Calculated properties

Nb3Fe8Al in P3m1
functional: r²SCAN
smallest cell that fits InP(001) within 2%: 70 Å²
strain at the best simple match to InP(001): 1.3 %